Computed values

Compound, Case, Theory, Remark, Result
cluster of 4 Re atoms on α-cristobalite SiO2(101) with 4.9 surface F per nm², "minimum-energy configuration found, non-reacted with the surface", PBEsol, the same calculation in r2SCAN+rVV10 missed its lab check; rests on an intact structure that is metastable against reacting with the surface, binding energy per atom against isolated adatoms (positive if bound) 3.96 eV; energy to detach one atom as an isolated adatom 6.39 eV; energy per atom relative to the bulk metal 4.77 eV; binding energy per atom against free atoms (positive if bound) 4.01 eV
"a 5-atom Sn cluster on W(110), with half a layer of O in threefold hollows (2×1)", "lowest form found, unreacted with the surface", PBEsol, the same calculation in r2SCAN+rVV10 missed its lab check; the flat form isn't level, binding energy per atom against isolated adatoms (positive if bound) -0.05 eV; energy to split into adsorbed clusters of 3 and 2 atoms -0.33 eV
a 5-atom Sn cluster on Ir(111), "lowest form found, unreacted with the surface", r2SCAN+rVV10, this method missed its lab check, binding energy per atom against isolated adatoms (positive if bound) 0.03 eV; energy to detach one atom as an isolated adatom 0.03 eV; binding energy per atom against free atoms (positive if bound) 4.99 eV; energy to split into adsorbed clusters of 3 and 2 atoms -0.06 eV
a 2-atom Ni cluster on bare C54-TiSi2(001), "lowest form found, including any reaction with the surface", r2SCAN+rVV10, "this method missed its lab check; may include a change of the surface itself; it reacts with the surface, and a lower structure may well be missing; the thin slab distorts; the surface is metastable, as it has a lower form", binding energy per atom against isolated adatoms (positive if bound) 0.16 eV
a 5-atom Re cluster on bare β-Mo2N(001), "lowest form found, unreacted with the surface", PBEsol, the same calculation in r2SCAN+rVV10 missed its lab check; rests on an intact structure that is metastable against reacting with the surface, binding energy per atom against isolated adatoms (positive if bound) 1.15 eV; energy to detach one atom as an isolated adatom 2.23 eV; energy per atom relative to the bulk metal 1.61 eV; binding energy per atom against free atoms (positive if bound) 7.18 eV; energy to split into adsorbed clusters of 3 and 2 atoms 3.24 eV
cluster of 3 Mn atoms on Rh(111), "minimum-energy configuration found, non-reacted with the surface", r2SCAN+rVV10, this method missed its lab check; the slab's magnetism may be an artefact, binding energy per atom against isolated adatoms (positive if bound) 0.10 eV; energy to detach one atom as an isolated adatom 0.29 eV; binding energy per atom against free atoms (positive if bound) 3.82 eV
cluster of 4 In atoms on a single layer of 1T-HfS2, "minimum-energy configuration found, non-reacted with the surface", r2SCAN+rVV10, "this method missed its lab check; a larger cell may hold a lower, longer shape", binding energy per atom against isolated adatoms (positive if bound) -0.16 eV; energy to detach one atom as an isolated adatom -0.27 eV; binding energy per atom against free atoms (positive if bound) 2.10 eV; energy to split into adsorbed clusters of 2 and 2 atoms -0.29 eV
"Fe_6/TiO2(110) (rutile, clean surface)", "minimum-energy configuration found, non-reacted with the surface", rev-vdW-DF2, the same calculation in r2SCAN+rVV10 missed its lab check; depends on the slab's thickness, binding energy per atom against isolated adatoms (positive if bound) 0.62 eV; energy to detach one atom as an isolated adatom 1.19 eV; energy per atom relative to the bulk metal 1.52 eV; binding energy per atom against free atoms (positive if bound) 3.51 eV; energy to split into adsorbed clusters of 4 and 2 atoms 1.66 eV; energy to split into adsorbed clusters of 3 and 3 atoms 1.78 eV
"Sn cluster of 5 atoms on the Si(111) surface, each top Si site bearing a single CH3", "minimum-energy configuration found, non-reacted with the surface", rev-vdW-DF2, the same calculation in r2SCAN+rVV10 missed its lab check, binding energy per atom against isolated adatoms (positive if bound) 2.19 eV; energy to detach one atom as an isolated adatom 2.76 eV; energy to split into adsorbed clusters of 3 and 2 atoms 3.89 eV
6-atom gold nucleus on the surface of monolayer MoTe2, "minimum-energy configuration found, non-reacted with the surface", r2SCAN+rVV10, this method missed its lab check; the flat form isn't level, binding energy per atom against isolated adatoms (positive if bound) 1.20 eV; energy per atom relative to the bulk metal 1.23 eV; binding energy per atom against free atoms (positive if bound) 2.59 eV; energy to split into adsorbed clusters of 4 and 2 atoms 1.86 eV; energy to split into adsorbed clusters of 3 and 3 atoms 2.47 eV
"a 2-atom Zn cluster on hydroxylated monoclinic HfO2(-111), with 2.3 terminal OH and 2.3 bridging OH per nm²", "lowest form found, unreacted with the surface", r2SCAN+rVV10, this method missed its lab check, binding energy per atom against isolated adatoms (positive if bound) 0.05 eV; energy to detach one atom as an isolated adatom 0.09 eV; energy per atom relative to the bulk metal 1.16 eV; binding energy per atom against free atoms (positive if bound) 0.52 eV
Sn_4 cluster on the clean GaAs(110) surface, "minimum-energy configuration found, non-reacted with the surface", rev-vdW-DF2, the same calculation in r2SCAN+rVV10 missed its lab check; the flat form isn't level, binding energy per atom against isolated adatoms (positive if bound) 0.32 eV; energy to detach one atom as an isolated adatom 0.56 eV; energy to split into adsorbed clusters of 2 and 2 atoms 0.53 eV